{"formula": "orthorhombic Hf3 Pt2 Sc1", "sg": "Pmc21, No. 26", "case": "(110) surface plane, 7.9 Å film", "xc": "r²SCAN+SOC", "density of states within about 0.2 eV of the Fermi energy [states/eV per atom]": 0.797}
{"formula": "trigonal Al2 Co8 Mo1 Nb1", "sg": "P3m1, No. 156", "case": "neutral Mo_{Al} (next to 3 Al, 12 Co and 1 Mo), 36-atom cell, from the pure elements", "xc": "PBEsol", "energy of formation [eV]": 0.53}
{"formula": "triclinic Ni8 Pt1 Si3", "sg": "P-1, No. 2", "case": "middle pair", "xc": "r²SCAN", "minimum distance between the two platinum atoms [angstrom]": 3.122}
{"formula": "tetragonal Mo2 Ni1 Rh1", "sg": "I4/mmm, No. 139", "xc": "MACE-MPA-0 (machine-learned potential)", "remark": "without LO-TO splitting", "maximum zone-center phonon frequency (no LO-TO splitting) [cm^-1]": 198}
{"formula": "monoclinic Ge1 Si2 Sn2", "sg": "C2/m, No. 12", "case": "Sb_{Ge}, 1 in 6", "xc": "r²SCAN", "ΔE_sub [eV]": 0.84}
{"formula": "monoclinic Al2 Nb1", "sg": "P2/m, No. 10", "xc": "MS-PBEl", "density of states within about 0.4 eV of the Fermi energy [states/eV per atom]": 0.410}
{"formula": "full-Heusler Sr2AuBi", "case": "(110) surface plane, 8.3 Å film", "xc": "HSE12s", "ionization potential (IP) [eV]": 3.15}
{"formula": "CrBr2", "sg": "P42/mnm", "case": "(001) surface, 9.4 Å film", "xc": "r²SCAN", "largest on-site spin moment [μ_B]": 3.683}
{"formula": "tetragonal Pd1 Ru4 Si5", "sg": "P4/mmm, No. 123", "case": "(110) surface plane, 4.1 Å film", "xc": "r²SCAN+SOC", "vacuum work function [eV]": 4.82}
{"formula": "wurtzite-stannite MgCu2SiS4", "case": "Ni_{Si}, 1 in 4", "xc": "PBEsol", "calculated widest band gap in the vicinity of the Fermi level [eV]": 1.336, "calculated HOMO-LUMO energy gap ΔE_HL [eV]": 0.000, "expt.": "undoped MgCu2SiS4 (orthorhombic, Pmn21): band gap = 3.2 eV"}
{"formula": "monoclinic Ge4 Hf1 Mo11", "sg": "Cc, No. 9", "case": "far pair", "xc": "LDA", "density of states within about 0.4 eV of the Fermi energy [states/eV per atom]": 0.487}
{"formula": "orthorhombic Mg1 S1", "sg": "Pmmn, No. 59", "case": "Au_{Mg} (site 2 of 2), 1 in 24", "xc": "r²SCAN+D4", "net μ_spin per cell [μ_B]": 1, "largest on-site spin moment [μ_B]": 0.293}
{"formula": "monoclinic Ge2 Ir1 Pt1", "sg": "P21/m, No. 11", "case": "neutral V_{Ge} (6-fold site), 32-atom cell", "xc": "r²SCAN+SOC", "density of states within about 0.4 eV of the Fermi energy [states/eV per atom]": 0.321}
{"formula": "monoclinic Cs1 K1 Na2 Te2", "sg": "P21/m, No. 11", "xc": "LDA", "remark": "doubtful: it includes the strain energy of another functional's geometry", "formation enthalpy [eV per atom]": -1.01}
{"formula": "cubic B1 Ca2 Rh6", "sg": "Fm-3m, No. 225", "xc": "r²SCAN", "density of states within about 0.2 eV of the Fermi energy [states/eV per atom]": 0.649}
{"formula": "LaAuCuGa2", "sg": "P4/nmm", "case": "(110) surface, 8.7 Å film", "xc": "optB88-vdW", "calculated bandgap energy [eV]": 0.00}
{"formula": "trigonal Pd2 Pt1 Se3 Te3", "sg": "P3m1, No. 156", "xc": "PET-OMat-S (machine-learned potential)", "remark": "without LO-TO splitting", "maximum zone-center phonon frequency (no LO-TO splitting) [cm^-1]": 202}
{"formula": "full-Heusler Co2FeAl", "case": "Zn_{Al}, 1 in 8", "xc": "HSE06", "largest on-site spin moment [μ_B]": 3.198}
{"formula": "orthorhombic Bi2 O1 S2", "sg": "Cmme, No. 67", "case": "Si_{S} (4-fold site), 1 in 12", "xc": "HSE06+D3(BJ)", "remark": "doubtful: the cell isn't fully relaxed", "calculated HOMO-LUMO energy gap ΔE_HL [eV]": 0.000, "net μ_spin per cell [μ_B]": 1, "largest on-site spin moment [μ_B]": 0.399}
{"formula": "KSeO4", "sg": "P-1", "xc": "PBEsol", "K_0 [GPa]": 17}
{"formula": "orthorhombic Al3 As4 In2 P1", "sg": "Imm2, No. 44", "xc": "HSE06", "calculated widest band gap in the vicinity of the Fermi level [eV]": 1.851, "calculated HOMO-LUMO energy gap ΔE_HL [eV]": 1.851}
{"formula": "rhombohedral K1 Rh1 Se2", "sg": "R3m, No. 160", "case": "(11-20) surface plane, 5.7 Å film", "xc": "WC", "remark": "doubtful: it includes the strain energy of another functional's geometry", "specific surface energy [J/m²]": 0.74}
{"formula": "orthorhombic C5 Ta3 W2", "sg": "Immm, No. 71", "case": "(001) surface plane, 15.5 Å film", "xc": "r²SCAN+SOC", "vacuum work function [eV]": 4.54}
{"formula": "rhombohedral As1 Ba3", "sg": "R-3m, No. 166", "case": "(11-20) surface plane, 9.2 Å film", "xc": "HSE12s", "remark": "doubtful: it includes the strain energy of another functional's geometry", "specific surface energy [J/m²]": 0.40}